Calculated properties

formula; space group; case; method; remark; heat of formation [eV/atom]
ScCu₂Zn; Fm3̄m; -; PET-MAD-S 1.6 (machine-learned potential); -; -0.28
LiAgIn2Se4; Aem2; -; SevenNet-0 (machine-learned potential); -; -0.62
PdTiNi₂Ge₂; P6̄m2; -; hybrid DFT (HSE06); -; -0.28
Mg₂TiVIr₂Zn₂; P4̄m2; -; hybrid DFT (HSE06); -; -0.40
Ti₂Cl₃Br₃; Amm2; -; BEEF-vdW; -; -1.59
C₆H₆ClNO; P2₁; -; HSE06+D3(BJ); -; -0.19
Nb₂Pd₄InGa; Pmmm; -; DFT (LDA); doubtful: it includes the strain energy of another functional's geometry; -0.42
Fe₇Ir; P4/mmm; -; PET-OMat-S (machine-learned potential); -; -0.02
PbGeSi₄N₈; I4̄; -; vdW-DF-cx; -; -0.64
V₄Al₃; I4/mmm; -; RPA@r2SCAN; -; -0.21
Sc₄ZrAg; P4/mmm; -; hybrid DFT (HSE06); -; -0.06
AgC₄As₃; Ima2; -; rev-vdW-DF2; -; 0.80
CdGa2S2Se2; P1; -; DFT (r2SCAN); -; -0.80
LaRhSi₂; Cmcm; -; DFT (r2SCAN); -; -1.00
WPt₇; Fm3̄m; -; DFT (r2SCAN); -; -0.06
Zr₂Sn; I4/mmm; -; DFT (r2SCAN); -; -0.53
Pd9AgBi2; P4/mmm; -; hybrid DFT (HSE06); -; -0.34
La₅As₄Sb; R3̄m; -; MS0; doubtful: it includes the strain energy of another functional's geometry; -1.59
CuBS₂; P2₁; -; DFT (PBEsol); -; -0.33
Ni₄Al₃; I4/mmm; -; PET-OMat-S (machine-learned potential); -; -0.41
Mg₂Nb₃O₈; C2/m; -; DFT (PBEsol); doubtful: a missing or small moment may come from starting with too little spin, or none; -2.64
MgIrSn2; Cmcm; -; DFT (LDA); doubtful: it includes the strain energy of another functional's geometry; -0.32
Ge₂Te₅; C2/m; -; DFT (r2SCAN); -; 0.02
SrPb5Se6; C2/m; -; DFT (r2SCAN); -; -0.96
Ca₂LaCuSe₄; Cmmm; -; hybrid DFT (HSE06); -; -1.76
SrCdCu₄O₆; Pmm2; -; rMS-RPBEl; doubtful: it includes the strain energy of another functional's geometry; -0.85
Sn₄Zn₄Te₃Se₅; Cmm2; Cmm2 ordering, 58% unlike pairs; hybrid DFT (HSE06); doubtful: it includes the strain energy of another functional's geometry; -0.44
NaLi₂WF₆; R3̄; -; BLYP; doubtful: it includes the strain energy of another functional's geometry; -2.49
UAu2; Cmcm; -; DFT (PBEsol); -; 0.03
CuAs₂O₆; P1̄; -; DFT (r2SCAN); doubtful: it includes the strain energy of another functional's geometry; -1.08
Ca₅In; C2/m; -; PET-OMat-S (machine-learned potential); -; -0.14
Zr3Fe2Cu; P4/mmm; -; DFT (PBEsol); -; -0.20